Simulation summary

formula  case  functional  remark  result
Si(100)(2×1) with two F atoms per dimer (one on each Si)  etch step (*Si)2(*SiF)SnF + HF(g) → (*Si)(*SiF)SnF2 + *SiH (HF breaking the Sn-Si back bond; Sn in place of the reacting Si atom), 1.18 nm² slab model  rev-vdW-DF2//r2SCAN+rVV10  r2SCAN+rVV10 missed its lab check on barriers  intrinsic activation barrier (referenced to the adsorbed reactants) 1.57 eV; transition-state energy relative to the separated reactants 0.97 eV; E_a,rev 0.88 eV
amorphous SiO2 with 1.4 × 10¹⁴ free OH groups/cm²  etch step (*O)SiF3 + HF(g) → *OH + SiF4(g) (HF breaking the last Si-O back bond; once the site has reacted with 2 HF), initial d(Si-F) = 1.56, 1.57, 1.58 Å and d(Si-O) = 1.59 Å at the reacting Si, 1.59 Å bond broken, cell area 1.45 nm²  r2SCAN+rVV10  this method missed its lab check on barriers; one patch of a glass that a learned potential made; one site of one small amorphous model; the surface is metastable, as it has a lower form  intrinsic activation barrier (referenced to the adsorbed reactants) 1.13 eV; transition-state energy relative to the separated reactants 0.54 eV; backward activation energy E_a,b (adsorbed products as reference) 0.85 eV; overall reaction barrier, taken as the greatest climb from any state to a later one on the energy profile including desorption 1.13 eV